compound & method & remark & result \\
\hline
polar dissociation of an isolated CH3Br molecule to CH3⁺ and Br⁻ by electron impact & ωB97M-V//ωB97X-D3(BJ) & not checked against measurements & thermochemical threshold energy at 0 K 9.41 eV \\
reaction Ti(Cp)* → Ti* + (Cp)* on Si-terminated C54-TiSi2(111) & harmonic transition-state theory on RPBE//rev-vdW-DF2 & - & log10 of the forward rate constant in s⁻¹ (200 °C) -11.9; log10 of the forward rate constant in s⁻¹ (300 °C) -7.6; log10 of the forward rate constant in s⁻¹ (400 °C) -4.5 \\